Simulation summary

[DFT-PBEsol] tausonite (strontium titanate), neutral V_Ti center, 35-atom cell: net μ_spin per cell = 4 Bohr magnetons, maximum site-projected spin moment = 0.299 Bohr magnetons